DFT-r2SCAN run on Ru2Si (space group C2/m), (100) surface, 9.7 Å film finished: surface energy γ = 2.8 J m-2
HISS+SOC run on magnesium gallium arsenide MgGaAs (space group C2, monoclinic), (001) slab, 7.5 Å thin film (remark: doubtful: it includes the strain energy of another functional's geometry) finished: surface energy γ = 0.3 J m-2
DFT-r2SCAN run on CuAsO4 (space group I41md), (110) surface, 4.5 Å film finished: surface energy γ = 0.5 J m-2
DFT-PBEsol run on calcium cadmium antimonide Ca₂CdSb₂ (space group Pnma, orthorhombic), (001) slab, 8.7 Å thin film finished: surface energy γ = 0.6 J m-2